Formula; Space group; Functional; Formation energy [eV per atom]
Dy₂Ni₃B₆; Cmmm; GGA-PBE; -0.6